With GGA-PBE, we obtain for AgGaSeS [I212121] (on the lattice of AgInSeS) an average nearest-neighbor distance ⟨dNN⟩ of 2.517 Å and an average Ga-site bond length (4 nearest neighbors) of 2.477 Å. Calculations on SrZrO3 [Pm-3m] (on the lattice of SrTiO3) with GGA-PBEsol yield an average nearest-neighbor distance ⟨dNN⟩ of 2.109 Å and an average Zr-site bond length (6 nearest neighbors) of 1.948 Å. Calculations on CdHgZnS₃ [P3m1] (+6.75% [11̄00]/[112̄0] shear strain) with GGA-PBEsol yield an average nearest-neighbor distance ⟨dNN⟩ of 2.418 Å, a minimum first-shell coordination distance d_min of Cd of 2.495 Å and a longest Cd bond length in the first coordination shell of 2.498 Å. Calculations on Ga₂AlPAs₂ [P3m1] (under biaxial strain of +1% in the (0001) plane, other dimensions fixed) with GGA-PBE yield an average nearest-neighbor distance ⟨dNN⟩ of 2.446 Å, a minimum first-shell coordination distance d_min of Ga of 2.453 Å and a longest Ga bond length in the first coordination shell of 2.494 Å. Calculations on Ni₂PdSn [Fm3̄m] (at the lattice parameters of Ni₂CuSn) with GGA-PBEsol yield an average nearest-neighbor distance ⟨dNN⟩ of 2.554 Å and an average Pd-site bond length (8 nearest neighbors) of 2.554 Å. Calculations on MoSeTe [P3̄m1] (under biaxial strain of -3.6% in the (0001) plane, other dimensions fixed) with PBE+D3(BJ) yield an average nearest-neighbor distance ⟨dNN⟩ of 2.573 Å, a minimum first-shell coordination distance d_min of Mo of 2.513 Å and a longest Mo bond length in the first coordination shell of 2.691 Å. Calculations on Nb₂Co₂CuAg [Pmma] (+3% [100]/[010] shear strain) with GGA-PBEsol yield an average nearest-neighbor distance ⟨dNN⟩ of 2.482 Å, a minimum first-shell coordination distance d_min of Ag of 2.490 Å and a longest Ag bond length in the first coordination shell of 2.526 Å. Calculations on WMoCuAl₅ [P4/mmm] (+2.25% [110]/[001] shear strain) with GGA-PBEsol yield an average nearest-neighbor distance ⟨dNN⟩ of 2.654 Å, a minimum first-shell coordination distance d_min of Al of 2.652 Å and a longest Al bond length in the first coordination shell of 2.872 Å. With PBE+D3(BJ), we obtain for SbVSe₄ [P6̄m2] (at the lattice parameters of SbVS₄) an average nearest-neighbor distance ⟨dNN⟩ of 2.600 Å and an average Se-site bond length (3 nearest neighbors) of 2.600 Å. Calculations on ordered In₀.₅Sc₀.₅N [P3m1] (under uniaxial strain of +2% in the [11̄00] direction, other dimensions fixed) with GGA-PBEsol yield an average nearest-neighbor distance ⟨dNN⟩ of 2.123 Å, a minimum first-shell coordination distance d_min of N of 2.103 Å and a longest N bond length in the first coordination shell of 2.191 Å. Calculations on a sheet of AgBr with GGA-PBEsol yield an average nearest-neighbor distance ⟨dNN⟩ of 2.712 Å, a thickness d from the bottommost to the topmost atom of 3.899 Å, a unit cell dimension a of 4.248 Å and an average Ag-site bond length (7 nearest neighbors) of 2.806 Å. With r²SCAN, we obtain for VWN₂ [Pmm2] (under uniaxial strain of -2.4% in the [001] direction, other dimensions fixed) an average nearest-neighbor distance ⟨dNN⟩ of 2.098 Å, a minimum first-shell coordination distance d_min of V of 2.087 Å and a longest V bond length in the first coordination shell of 2.107 Å.